According to PBE0, the gallium–nitrogen complex (Ga_Sn–N_O) in rutile stannic oxide (P4_2/mnm, No. 136) (remark: Ga_Sn–N_O(+3) has rearranged away from the named sites; N_O(+4) may not be converged; the host may rearrange around N_O(+4)) has a binding energy E_b ((Ga_Sn-N_O)^{•••} formed from Ga_Sn′ + N_O^{••••}, positive if bound) of 3.90 eV. At the r2SCAN meta-GGA level, a dilute solid solution of copper in D03 TaW3 (remark: it replaces W; with a chemical potential of -0.03 eV for the replaced atom) shows a solution enthalpy referenced to the pure solute element of 1.69 eV. According to r2SCAN meta-GGA, the RhV(110) surface (Cmmm, No. 65) (outermost layer V, subsurface Rh) has a workfunction of 4.7 eV. At the r2SCAN meta-GGA level, the (10-11) surface of CaMgPt2Si2 (P-3m1) (ending in half a plane of Mg over Pt) shows an outward relaxation of surface Mg atoms relative to the slab center of -0.03 Å. At the r2SCAN meta-GGA level, the (0001) surface of LaAlSi2 (P-3m1) (ending in Al over Si) shows a workfunction of 4.3 eV. According to r2SCAN meta-GGA, Te4V3 (C2/m, No. 12) has an enthalpy of formation of -0.6 eV/atom. At the r²SCAN+rVV10 level, the (011) surface of FeS6F2 (P-1) (ending in S over S and F, from the bulk band edges) shows a conduction band minimum below the vacuum level of 3.8 eV. According to r2SCAN meta-GGA, the CaCu5-type lanthanum pentanickel(0001) surface (outermost layer LaNi2, subsurface 3 Ni) has a workfunction of 3.5 eV. In the lab, LaNi5 (phase not stated) shows a work function of 3.47 eV (1200 to 1450 K, thermionic, at maximum emission current, thermionic emission).